First-principles data

B4P2NSb [No. 115] | TPSS | density of states within about 0.2 eV of the Fermi energy 0.079 states/eV per atom
Hf4CN3 [Pmmm] | DFT (LDA) | density of states within about 0.2 eV of the Fermi energy 0.282 states/eV per atom
BiZr2NaTe2 [No. 166] | DFT (LDA) | density of states within about 0.2 eV of the Fermi energy 0.372 states/eV per atom
Cu2Sn3Al [No. 42] | BEEF-vdW | density of states within about 0.2 eV of the Fermi energy 0.399 states/eV per atom
GaNiZr4 [No. 97] | r²SCAN+rVV10 | density of states within about 0.2 eV of the Fermi energy 1.044 states/eV per atom
Heusler InAu2Lu | DFT (r2SCAN) | density of states within about 0.2 eV of the Fermi energy 0.391 states/eV per atom | average Fermi velocity 9.336 10⁵ m/s | direction-averaged ωp 6.815 eV | product of resistivity and electron mean free path, averaged over directions 10.94 10⁻¹⁶ Ω m²
Ti3Cu [Pm-3n], on the lattice of Ti3Pd | DFT (r2SCAN) | density of states within about 0.2 eV of the Fermi energy 1.169 states/eV per atom
SnRuHf [No. 216] | DFT (r2SCAN) | density of states within about 0.2 eV of the Fermi energy 1.351 states/eV per atom | average Fermi velocity 3.100 10⁵ m/s | direction-averaged ωp 4.542 eV | product of resistivity and electron mean free path, averaged over directions 8.887 10⁻¹⁶ Ω m²
NbHfCN [No. 123] | LAK | density of states within about 0.2 eV of the Fermi energy 0.368 states/eV per atom | average Fermi velocity 7.685 10⁵ m/s
AuCu2 [No. 71], with the lattice vectors of Pd2Au | rMS-RPBEl | density of states within about 0.2 eV of the Fermi energy 0.314 states/eV per atom | average Fermi velocity 9.390 10⁵ m/s
PtTe2 [No. 164], +1% [11-20] uniaxial strain, lateral dimensions fixed | hybrid DFT (HSE06) | density of states within about 0.2 eV of the Fermi energy 0.314 states/eV per atom | average Fermi velocity 5.311 10⁵ m/s | strain energy 1.319 meV/atom | uniaxial tensile stress (negative in compression) 1.611 GPa
LuRhAu2 [P4/mmm], on the lattice of ScRhAu2 | HISS | density of states within about 0.2 eV of the Fermi energy 0.136 states/eV per atom